Crystal  Space group  Functional  Remark  Formation enthalpy [eV atom⁻¹]
SnPbSi2O8  P2/m  r²SCAN+rVV10  -  -2.05
Ti4Cu  I4/m  DFT-r2SCAN  -  0.01
Mg3ZnS2Se2  C2  PBEsol+D3(BJ)  doubtful: it includes the strain energy of another functional's geometry  -1.17
Mg2ZnCd2O5  Imm2  DFT-HSE06  -  -1.77
RuPd2NiGe2  P-4m2  PET-OMat-S (machine-learned potential)  -  -0.32
ordered Mg0.75Zn0.25S  R-3m  DFT-r2SCAN  -  -1.43
Y2ZnCo3  R-3m  MS1  doubtful: it relaxed to a cell whose proportions differ from the given one's by over 8%  -0.28
GaAl2BP4  Pmm2  WC  -  -0.37
Ag3TaS2Te2  C2  DFT-HSE06  -  -0.37
Cu2VTe4  P-42m  rev-vdW-DF2  -  -0.11
Ca2AgIn  P4/mmm  rev-vdW-DF2  doubtful: it includes the strain energy of another functional's geometry  -0.41
LaIrGa3  I4mm  SevenNet-0 (machine-learned potential)  -  -0.70
InAl2P2As  I-4m2  DFT-r2SCAN  -  -0.57
Li2CsCl3  Immm  DFT-PBEsol  -  -1.93
RbNaMg2P2  P4mm  DFT-r2SCAN  -  -0.75
MoVS3Se  P3m1  DFT (LDA)  doubtful  -1.00
TaNb3B3C  Cm  DFT-r2SCAN  -  -0.63
Ga2Al5P4Sb3  R3m  r²SCAN+SOC  doubtful: it includes the strain energy of another functional's geometry  -0.42
Sc2NbZn  P4/mmm  MACE-MPA-0 (machine-learned potential)  -  -0.10
Cd3SSe2  P31m  DFT-r2SCAN  -  -0.78
BaAgBi  P63/mmc  DFT-r2SCAN  -  -0.80
Sr2PbSe3  P-3m1  PET-OMat-S (machine-learned potential)  -  -1.56
HfZrSb  C2/c  SCAN  doubtful: it includes the strain energy of another functional's geometry  -0.61
Ba2ZnSeO6  Fm-3m  DFT-r2SCAN  -  -1.93